First-principles data

Formula  System  Functional  Remark  Fermi-referenced Rh 3d5/2 XPS binding energy calibrated to a single measured peak [eV]  Rh 3d5/2 relative binding energy (substrate line set to zero) [eV]
clean Rh(111)  surface Rh atom (bonded to 9 Rh, and to Hf of the adsorbate; level with the adsorbate-free surface's top heavy atom) beside the adsorbed product of the step HfCl4 → HfCl3* + Cl*, adsorbed at an areal density of 1.01/nm²  RPBE ΔSCF on r2SCAN+rVV10 geometries  its lab check passed, but had no case like this; the product may have lower forms  307.04  -0.18